Within r²SCAN+rVV10, the reaction N (adatom) + Sb (top layer) → N (top layer) + Sb (adatom) (an adatom's exchange into the top layer) on clean GaSb(110) (1.58 nm² cell) (remark: not checked against measurements; other bonds change too) is found to have a net energy change on reaction, ΔE of 0.29 eV.
The etch step *Mo + *Br → MoBr(g) (the Mo is an adatom, and takes Br from the terrace) on Br-covered Mo(110) (0.9 Br atoms per nm² on the terrace) (in-plane supercell area: 1.12 nm2) was studied in r²SCAN+rVV10 (remark: not checked against measurements; the open-shell product is less sure), where its reaction energy with the separated products as the final state equals 5.66 eV and its energy of the desorbed gaseous product relative to its adsorbed state equals 5.23 eV.
cyclo[CH(SiH2)CHCHCHCH]* → cyclo[CH(SiH)CHCHCHCH]* + H* on the Si-terminated (111) surface of CoSi2 was studied in optB88-vdW//rev-vdW-DF2 (remark: not checked against measurements), where its reaction energy E_rxn, non-interacting separate adsorbates equals -0.46 eV.
The reaction SiH2* → SiH* + H* (decomposition of an adsorbed fragment; the group's H moves to a surface Si atom that is two bonds from its site) bridging the two atoms of one dimer (Si and Si) on otherwise adsorbate-free Si(001) 2×1 surface with one Ge atom in the subsurface directly under the adsorption site (2.36 nm² simulation cell) was studied in rev-vdW-DF2//r²SCAN+rVV10 (remark: not checked against measurements; the path was followed in a higher electronic state), where its net energy change on reaction, ΔE equals 0.16 eV.
Within rev-vdW-DF2 on r²SCAN+rVV10 geometries, the reaction Ga-O + HF → Ga-F + H-O of one molecule with one Ga-O bond in amorphous InGaZnO4 (mean over 3 typical bonds) (remark: the same calculation in r2SCAN+rVV10 missed its lab check on reaction energies; a learned potential made the glass; the search is unsure in glasses with a metal; many such bonds gave no path; at some sites the attacked bond doesn't fully break; at some sites it includes a lasting rearrangement of the glass) is found to have an energy of reaction from the separated gas molecule and glass, negative when energetically favored of -0.06 eV.
The reaction Si-O + H2O → Si-OH + H-O of one molecule with one Si-O bond in OH-containing amorphous SiO2 (OH/Si molar ratio 1/6, cell composition Si36O75H6) (one bond chosen as representative, 1.61 Å long, coordination 4 O at the attacked Si and 2 Si at the leaving O, angle at that O 171°) was studied in PBE0-D3(BJ) on r²SCAN+rVV10 geometries (remark: the same calculation in r2SCAN+rVV10 missed its lab check on reaction energies; the glass is a bond-switching model), where its energy of reaction from the separated gas molecule and glass, negative when energetically favored equals -0.09 eV.
O atom transfer from adsorbed CO2 to the Si-terminated TaSi2(10-12) surface, leaving CO* was studied in RPBE//rev-vdW-DF2 (remark: not checked against measurements; the surface itself rearranges), where its reaction energy E_rxn, non-interacting separate adsorbates equals -1.62 eV.
the reaction Ta(N(CH3)2)3(NH3)* → Ta(N(CH3)2)3(NH2)* + H* on N-terminated ε-TaN(10-11) was studied in rev-vdW-DF2 (remark: this method puts whole depositions too far uphill), where its reaction energy E_rxn, non-interacting separate adsorbates equals -1.70 eV.
Within rev-vdW-DF2, decomposition of surface-bound Ru(CH3C(O)CHC(CH2)O) to adsorbed Ru and adsorbed CH3C(O)CHC(CH2)O on ruthenium (10-15) (remark: this method puts whole depositions too far uphill) is found to have a reaction energy E_rxn, non-interacting separate adsorbates of 0.31 eV.
Within optB88-vdW//rev-vdW-DF2, splitting of Si(CH3)(CHCH2)* into co-products SiCH3* and CH2CH* on the (111) face of copper (remark: not checked against measurements) is found to have a reaction energy E_rxn, non-interacting separate adsorbates of 0.70 eV.
The reaction SiH2Cl* → SiHCl* + H* (decomposition of an adsorbed fragment; the group's H moves to a surface Si atom that is three or more bonds from its site, and its Si atom bonds to a surface C atom that is two bonds from its site) at the two atoms of one dimer (Si-SiH2Cl and Si-Cl) on otherwise clean Si(001)-2×1, with one C atom in the nearest like top site that isn't bonded to the site (2.36 nm² cell) was studied in r²SCAN+rVV10 (remark: not checked against measurements; the reference surface relaxed to a lower form), where its net energy change on reaction, ΔE equals -0.44 eV and its energy of reaction to the product, lowest-energy site found equals -0.79 eV.
Within RPBE//rev-vdW-DF2, AlH(CH3)Br* dissociation to Al(CH3)Br* + H* on the (110) face of the γ phase of TiAl, Al-terminated (remark: this method puts whole depositions too far uphill) is found to have a reaction energy E_rxn, non-interacting separate adsorbates of -0.42 eV.
Within optB88-vdW//rev-vdW-DF2, the reaction AlH2(Cp)* → AlH2* + (Cp)* on Al-terminated θ-CuAl2(001) (remark: this method puts whole depositions too far uphill) is found to have a reaction energy E_rxn, non-interacting separate adsorbates of -0.13 eV.
CH3C(CH2)NCHCNC dissociation into CH3C(CH2)NCHC and CN on the Ni-terminated (100) surface of δ-Ni2Si (lattice axes b < a < c) was studied in optB88-vdW//rev-vdW-DF2 (remark: not checked against measurements; the surface itself rearranges), where its reaction energy E_rxn, non-interacting separate adsorbates equals -0.48 eV.
The reaction Si-N + HCl → Si-Cl + H-N of one molecule with one Si-N bond in hydrogenated amorphous silicon carbonitride (SiCN:H) with 39% H (modelled as Si36N22C28H54) (lowest found in a search over such bonds) was studied in PBE0-D3(BJ) on r²SCAN+rVV10 geometries (remark: the same calculation in r2SCAN+rVV10 missed its lab check on reaction energies; the glass is a bond-switching model), where its energy of reaction from the separated gas molecule and glass, negative when energetically favored equals -1.70 eV.
Within ωB97M-V//r²SCAN+rVV10, the reaction [C6H13S]* + Hf(NMe2)4 → NMe2* + [C6H13S]Hf(NMe2)3 (Hf(NMe2)4 = tetrakis(dimethylamido)hafnium) at a full inhibitor layer of hexanethiol (bound by HexSH + OH* → C6H13S* + H2O; 4.2 per nm²) on a-HfO2 with a surface OH coverage of 6.7 per nm² (1.19 nm² periodic slab model) (remark: not checked against measurements; in the adsorbed product the ligand only bridges to the surface; one patch of a glass that a learned potential made) is found to have a reaction energy from the separated reactants to the adsorbed products of 0.94 eV.